First-principles data

the reaction Mo(N(CH3)2)4(g) → Mo(s) + 4 HCN(g) + 4 H2(g) + 4 CH3(g) by ωB97M-V with measured sublimation enthalpies (remark: this method missed its lab check) -> ΔH_rxn(298 K) 10.53 eV
the reaction Ru(cymene)(chd)(g) + 16 HCOOH(g) → Ru(s) + 32 CO(g) + 27 H2(g), chd: 1,3-cyclohexadiene, cymene: p-cymene by ωB97M-V with measured sublimation enthalpies (remark: this method missed its lab check) -> ΔH_rxn(298 K) 26.00 eV